Q: What does DFT-LDA give for Sn2CuIn (space group P4/mmm) (remark: doubtful)?
A: The mean Fermi velocity is 10.45 10⁵ m/s.